Calculated properties

- alpha-aluminum oxide, $\mathrm{Ru_{i}}$ defect, charge +1, spin 1/2, about Ci symmetry, nucleus: Al with 6 O at 1.81 to 2.13 Å and 1 Ru at 2.24 Å, 2.24 Å from the atom with the most spin, mean of 2 alike: r2SCAN on HSE06 geometries (remark: the isotropic part lacks core polarization) ²⁷Al Fermi contact coupling A$_{iso}$ -11.9 MHz, ²⁷Al dipolar hyperfine coupling b (A$_{∥}$ = a$_{iso}$ + 2b) 1.02 MHz
- wurtzite AlN (P63mc), Ca on Al's site next to Zr on Al's site, charge -1, spin 1/2, about Cs symmetry, nucleus: Al with 4 N at 1.87 to 1.92 Å, 3.0 Å from the atom with the most spin: PBEsol on HSE06 geometries (remark: the isotropic part lacks core polarization) ²⁷Al Fermi contact coupling A$_{iso}$ 45.2 MHz, ²⁷Al dipolar hyperfine coupling b (A$_{∥}$ = a$_{iso}$ + 2b) 0.45 MHz